DFT results

crystal	space group	case	functional	remark	result
bare Mo(110) versus amorphous Si3N4 with 4.3 F and 4.3 NH per nm²	-	initial uptake of MoF6 with no inhibitor, partial pressure of the precursor: 10 Pa	transition-state theory on optB88-vdW//r²SCAN+rVV10 (no better than guessing on published processes)	r2SCAN+rVV10 missed its lab check on sticking probabilities; first steps on ideal surfaces, not a film's selectivity; one patch of a glass that a learned potential made; the limits are for a further step that takes 1 s or no time; the slab has a lower form; this approach missed its lab check on selectivity; uptake on Mo(110) may be too high	lower limit of log10 of the uptake rate on Mo(110) over that on fluorinated Si3N4 (250 °C) 0.0; lower limit of log10 of the uptake rate on Mo(110) over that on fluorinated Si3N4 (400 °C) 0.0; lower limit of log10 of the uptake rate on Mo(110) over that on fluorinated Si3N4 (550 °C) 0.0; upper limit of log10 of the uptake rate on Mo(110) over that on fluorinated Si3N4 (250 °C) 6.5; upper limit of log10 of the uptake rate on Mo(110) over that on fluorinated Si3N4 (400 °C) 7.9; upper limit of log10 of the uptake rate on Mo(110) over that on fluorinated Si3N4 (550 °C) 7.2
amorphous Ga2O3	-	O vacancy (charge +1; the missing O was bonded to 4 Ga; nearest metals Ga at 1.7 Å, Ga at 2.1 Å, Ga at 2.2 Å, Ga at 2.3 Å and Ga at 3.3 Å)	LAK on r²SCAN geometries	not checked against measurements; a learned potential made the glass; this form is never the stable one in HSE06	square root of the second central moment of the full EPR spectrum due to In, Ga and H hyperfine interactions 114.6 mT; overall ESR hyperfine broadening from In, Ga and H nuclei (standard deviation σ, single dominant nucleus excluded) 7.4 mT; normalized participation ratio of the spin density (~180-atom cell) 0.030
beta-SiC	-	Cd-on-Si substitution, charge state +1, 3 unpaired electrons, free-carrier scattering neglected, defect concentration 1 × 10²⁰ cm⁻³	PBEsol (partly with r²SCAN force constants) + T-matrix and Boltzmann transport	the same calculation in r2SCAN missed its lab check on dopants that give free carriers; the defect's scattering is probably a little low; leaves out scattering by the defect's spin or reorientation; from a small supercell, whose images affect the defect strongly; sensitive to a small gap between the defect's levels	mean phonon relaxation rate due to defect scattering at 2 THz 1.8 ns⁻¹; mean phonon relaxation rate due to defect scattering at 3 THz 43 ns⁻¹; mean phonon relaxation rate due to defect scattering at 4 THz 530 ns⁻¹; mean phonon relaxation rate due to defect scattering at 6 THz 57 ns⁻¹; mean phonon relaxation rate due to defect scattering at 8 THz 100 ns⁻¹; mean phonon relaxation rate due to defect scattering at 12 THz 110 ns⁻¹
benzotriazole adsorbed on diamond(100)-(2×1), with one H on each dimer atom	-	0.99 intact molecules per nm²	HSE06-D3//r²SCAN+rVV10	not checked against measurements	ΔE_ads (negative means binding) -0.59 eV
amorphous oxide with a metal composition of In:Ga:Zn = 1:2:1	-	O atom (bonded to 1 In, 1 Ga and 2 Zn; 3.08 Å from the defect) at interstitial H (charge -1; as H on metal; nearest metals Zn at 1.6 Å, In at 1.9 Å, Ga at 2.8 Å, In at 2.9 Å and In at 2.9 Å)	HSE06 on r²SCAN geometries	such values missed their lab check; a learned potential made the glass; usually not the lowest form at this charge	¹⁷O quadrupole coupling C_Q (eQV_zz/h) -2.92 MHz
SiO₂ (amorphous, OH coverage 4.1 nm⁻²)	-	reaction O-H* + SiH3(NiPr2) → O-SiH2(NiPr2)* + H2 (first ligand exchange), A_cell = 1.45 nm²	RPBE//r²SCAN+rVV10	not checked against measurements; includes a rearrangement after desorption; one patch of a glass that a learned potential made	E_des of the gas-phase product -0.33 eV
TaC	Fm-3m	dissolved Si, rich limits set by the pure elements or spontaneous vacancies, ignoring other compounds	RPBE on r²SCAN geometries	the same calculation in r2SCAN missed its lab check; this route is in doubt	Q (V_Ta mechanism, equilibrium, Ta-rich, from the most stable site) 6.58 eV; equilibrium activation energy for diffusion by the Ta vacancy mechanism, relative to its most stable site (C-rich limit) 6.16 eV
amorphous In-Ga-Zn oxide (In:Ga:Zn = 1:3:6)	-	Zn atom (neighbours O at 1.88, 1.90, 1.96 and 2.11 Å; nearest metal Zn at 2.89 Å; 4.42 Å from the defect) at interstitial H (charge 0; as H on metal; nearest metals Zn at 1.7 Å, Zn at 1.7 Å, Zn at 2.8 Å, Zn at 3.0 Å and Zn at 3.1 Å)	LAK on r²SCAN geometries	a learned potential made the glass; the structure isn't a minimum in HSE06; the isotropic part lacks core polarization; this form is never the stable one in HSE06	zinc-67 isotropic hyperfine constant -27.7 MHz; principal ⁶⁷Zn HFCC (smallest in magnitude) -17.2 MHz; ⁶⁷Zn hyperfine tensor eigenvalue of second-largest magnitude -27.1 MHz; principal ⁶⁷Zn HFCC (largest in magnitude) -38.8 MHz
orthorhombic ZrO₂	Pca2₁	Ga-on-Zr substitution, μ_i = μ_i(pure element) for every species	r²SCAN with HSE06 band edges	not checked against measurements	defect formation energy at mid-gap 6.16 eV; stable charge state q at midgap E_F -1 e
bixbyite In₂O₃	-	Be-on-In substitution, at the In site with 6 O neighbors (average distance 2.19 Å), spin moment 2 μB in the +1 charge state and 1 μB in the 0 charge state	HISS	the same atoms are lower as another defect; the host also self-traps holes; such values missed their lab check	vertical luminescence energy for valence-band hole capture, initial defect charge 0 0.16 eV; vertical photoionisation energy for hole release from charge state +1 2.68 eV
surface reaction Ti(NH₂)Br(ads) → Ti(HBr)(NH)(ads) on TiN(100) with N/Ti termination	-	-	RPBE//rev-vdW-DF2	-	E_TS − E_IS, with the adsorbed reactant as initial state 2.97 eV
Σ5 (210)[001] symmetric tilt grain boundary in rutile TiO2	-	-	PBEsol	not checked against measurements; may depend on the cell's size; a lower structure may exist	grain boundary energy 0.693 J m⁻²